Calculated properties

| Compound | Symmetry | Case | Theory | Remark | Smallest-magnitude principal value of the ⁷³Ge hyperfine tensor [MHz] | ⁷³Ge principal hyperfine coupling constant of intermediate magnitude [MHz] | ⁷³Ge principal hyperfine coupling constant (largest in magnitude) [MHz] |
|---|---|---|---|---|---|---|---|
| rutile germanium dioxide | P4_2/mnm | complex of a gallium-on-germanium substitution and an aluminum-on-germanium substitution, charge 0, spin 1, about Cs symmetry, nucleus: Ge with 6 O at 1.83 to 1.95 Å, 1.95 Å from the atom with the most spin | HSE06 hybrid DFT | the isotropic part lacks core polarization | 4.13 | 4.34 | 4.68 |
| Ge (germanium) | - | complex of a substitutional phosphorus impurity and a substitutional bismuth impurity, at the measured lattice, charge +1, spin 1/2, about Cs symmetry, nucleus: Ge with 3 Ge at 2.43 Å and 1 Bi at 2.70 Å, 4.48 Å from the atom with the most spin | HSE06 hybrid DFT | this charge is never the stable one; rough, as it's sensitive to the k-mesh; the isotropic part lacks core polarization | -0.18 | -0.41 | -10.6 |